crystal  space group  system  functional  remark  result
O6PbRu2  P-31m, trigonal  -  HSE06 hybrid DFT  doubtful: it includes the strain energy of another functional's geometry  formation energy per atom -0.8 eV atom⁻¹
CuO8SrW2  P-1, triclinic  -  r2SCAN+rVV10  -  largest on-site spin moment 0.683 μ_B
Ag2Ga5Mg  Pbam, orthorhombic  substitutional Zn on the Ga site (site 2 of 3), site fraction 1/20  HSE12  -  electronic density of states near the Fermi level (within about 0.4 eV) 0.256 states/eV per atom
AlZn  P4/nmm, tetragonal  neutral Zn vacancy, in the zinc-rich limit, using a cell of 32 atoms  MACE-MPA-0 (machine-learned potential)  -  E_f 0.3 eV
Co2Ti3  P4/mmm, tetragonal  substitutional Fe on the Co site (13-fold site), site fraction 1/16  SevenNet-0 (machine-learned potential)  -  substitutional energy 0.1 eV
Ta5V5Si6  Amm2  neutral N interstitial, 32-atom cell  HSE06 hybrid DFT  -  electronic density of states near the Fermi level (within about 0.4 eV) 0.429 states/eV per atom
Al2Ca3Ga4  C2/m, monoclinic  neutral Al antisite on the Ca site (13-fold site), 27-atom simulation cell  r2SCAN meta-GGA  -  average outward breathing displacement of the defect's nearest neighbours -0.066 angstrom; largest atomic shift in the host crystal 0.707 angstrom
Sc4RuCo  I422  (100) surface, 15.6 Å film  r2SCAN+rVV10  -  surface energy 1.5 J m-2
AuTi2V  P4_2/mmc, tetragonal  -  r2SCAN+rVV10  -  electronic density of states near the Fermi level (within about 0.4 eV) 0.953 states/eV per atom
Bi2Cs5Cu  R-3m, rhombohedral  -  DFT (PBEsol)  -  wavenumber of the lowest-lying optical phonon at the Brillouin zone centre (negative if imaginary) 24.13 1/cm
SnTiZr  P4/nmm, tetragonal  substitutional Na on the Zr site, site fraction 1/8  r2SCAN+rVV10+SOC  doubtful: it includes the strain energy of another functional's geometry  substitutional energy 2.0 eV
In2AlPSb2  P3m1  Cd substituting for In (site 3 of 4), 1 in 16  DFT (PBEsol)  -  theoretical energy gap between occupied and unoccupied states 0.000 eV
As3Ga3InP  P1, triclinic  (010) facet, 6.0 Å thick  optPBE-vdW  -  IP 5.2 eV
α-SeSn  Pnma, orthorhombic  sheet, 3 monolayers  r2SCAN+rVV10  -  hole eff. mass (directional harmonic avg.) 0.209 m_0
C3Ti2W2  C2/m, monoclinic  (010) facet, 7.6 Å thick  HSE06 hybrid DFT  -  theoretical E_gap 0.0 eV
Co5Ir  P-62m, hexagonal  (10-10) facet, 7.5 Å thick  DFT (PBEsol)  -  electronic density of states near the Fermi level (within about 0.2 eV) 1.130 states/eV per atom; spin polarization near E_F -49.80 %; largest on-site spin moment 1.952 μ_B
corundum-type O3V2  -  -  HISS  -  magnetic moment per atom 0.8 μB per atom
Ge6Mo2W  Fmmm, orthorhombic  (001) facet, 14.0 Å thick  DFT-LDA  doubtful: it includes the strain energy of another functional's geometry  surface energy 2.0 J m-2
NRhZr3  Cmcm, orthorhombic  (110) facet, 6.2 Å thick  r2SCAN+SOC  -  electronic density of states near the Fermi level (within about 0.2 eV) 0.460 states/eV per atom
BiSbSeTe2  -  sheet  r2SCAN meta-GGA  -  length of lattice vector a 4.262 angstrom; unit cell dimension b 11.30 angstrom; z_max − z_min of the atomic positions 7.220 angstrom
Co2Ir  C2/m, monoclinic  (001) facet, 11.6 Å thick  DFT (PBEsol)  -  avg. NN distance r_NN 2.468 angstrom; film thickness (nucleus to nucleus) 9.903 angstrom; shortest nearest-neighbor distance 2.447 angstrom
Ba2ScBiO6  R-3  -  r2SCAN meta-GGA  -  theoretical largest energy gap near the Fermi level 2.379 eV; theoretical energy gap between occupied and unoccupied states 2.379 eV
GeO4Sr2  I4/mmm, tetragonal  -  DD-r2SCANH  -  theoretical E_gap 5.8 eV
C4GaV8  P-1, triclinic  neutral vanadium vacancy (site 4 of 4), 26-atom simulation cell, with respect to the elemental phases  r2SCAN+D3(BJ)-ATM  doubtful: it includes the strain energy of another functional's geometry  E_f 4.1 eV